Calculated properties

| crystal | symmetry | functional | result |
|---|---|---|---|
| Rb2ZrTiS5 | Cmc21 | r2SCAN + spin-orbit coupling | spin splitting ΔE_VB 24 meV; spin-orbit-induced spin splitting in the conduction band 23 meV |
| Ag2PtBr6 | R-3 | r2SCAN + spin-orbit coupling | spin splitting ΔE_VB 0.00 meV; spin-splitting coefficient α_VB 0.00 eV Å; spin-orbit-induced spin splitting in the conduction band 0.00 meV; conduction band spin splitting parameter α_c 0.00 eV Å |
| potassium monouranate | Pbam | r2SCAN + spin-orbit coupling | spin splitting ΔE_VB 0.00 meV; spin-splitting coefficient α_VB 0.00 eV Å; spin-orbit-induced spin splitting in the conduction band 0.00 meV; conduction band spin splitting parameter α_c 0.00 eV Å |
| CsAgTeF6 | P1 | r2SCAN + spin-orbit coupling | spin splitting ΔE_VB 12 meV; spin-orbit-induced spin splitting in the conduction band 22 meV; conduction band spin splitting parameter α_c 0.25 eV Å |
| gallium orthotantalate | Pbcn | r2SCAN + spin-orbit coupling | spin splitting ΔE_VB 0.00 meV; spin-splitting coefficient α_VB 0.00 eV Å; spin-orbit-induced spin splitting in the conduction band 0.00 meV; conduction band spin splitting parameter α_c 0.00 eV Å |
| YGe2NbO8 | I-4m2 | r2SCAN + spin-orbit coupling | spin splitting ΔE_VB 0.00 meV; spin-orbit-induced spin splitting in the conduction band 0.00 meV; conduction band spin splitting parameter α_c 0.06 eV Å |
| AgBi3Se5 | C2/m | r2SCAN + spin-orbit coupling | spin splitting ΔE_VB 0.00 meV; spin-splitting coefficient α_VB 0.00 eV Å; spin-orbit-induced spin splitting in the conduction band 0.00 meV; conduction band spin splitting parameter α_c 0.00 eV Å |
| C10H21ClCuN3Si | P-1 | r2SCAN + spin-orbit coupling | spin splitting ΔE_VB 0.00 meV; spin-splitting coefficient α_VB 0.00 eV Å; spin-orbit-induced spin splitting in the conduction band 0.00 meV; conduction band spin splitting parameter α_c 0.00 eV Å |
| GaPaBr6 | C2/m | r2SCAN + spin-orbit coupling | spin splitting ΔE_VB 0.00 meV; spin-splitting coefficient α_VB 0.00 eV Å; spin-orbit-induced spin splitting in the conduction band 0.00 meV; conduction band spin splitting parameter α_c 0.00 eV Å |
| BaB2Se6 | Cmce | r2SCAN + spin-orbit coupling | spin splitting ΔE_VB 0.00 meV; spin-splitting coefficient α_VB 0.00 eV Å; spin-orbit-induced spin splitting in the conduction band 0.00 meV; conduction band spin splitting parameter α_c 0.00 eV Å |
| C4H6Cl4Cu4N4 | P21/c | r2SCAN + spin-orbit coupling | spin splitting ΔE_VB 0.00 meV; spin-splitting coefficient α_VB 0.00 eV Å; spin-orbit-induced spin splitting in the conduction band 0.00 meV; conduction band spin splitting parameter α_c 0.00 eV Å |
| K2Cd(CO3)2 | R-3m | r2SCAN + spin-orbit coupling | spin splitting ΔE_VB 0.00 meV; spin-splitting coefficient α_VB 0.00 eV Å; spin-orbit-induced spin splitting in the conduction band 0.00 meV; conduction band spin splitting parameter α_c 0.00 eV Å |
| KInSb | C2/m | r2SCAN + spin-orbit coupling | spin splitting ΔE_VB 0.00 meV; spin-splitting coefficient α_VB 0.00 eV Å; spin-orbit-induced spin splitting in the conduction band 0.00 meV; conduction band spin splitting parameter α_c 0.00 eV Å |
| CsS2IO8 | C2/m | r2SCAN + spin-orbit coupling | spin splitting ΔE_VB 0.00 meV; spin-splitting coefficient α_VB 0.00 eV Å; spin-orbit-induced spin splitting in the conduction band 0.00 meV; conduction band spin splitting parameter α_c 0.00 eV Å |
| MgI2·2H2O | C2/m | r2SCAN + spin-orbit coupling | spin splitting ΔE_VB 0.00 meV; spin-splitting coefficient α_VB 0.00 eV Å; spin-orbit-induced spin splitting in the conduction band 0.00 meV; conduction band spin splitting parameter α_c 0.00 eV Å |
| BaSiH6 | R-3m | r2SCAN + spin-orbit coupling | spin splitting ΔE_VB 0.00 meV; spin-splitting coefficient α_VB 0.00 eV Å; spin-orbit-induced spin splitting in the conduction band 0.00 meV; conduction band spin splitting parameter α_c 0.00 eV Å |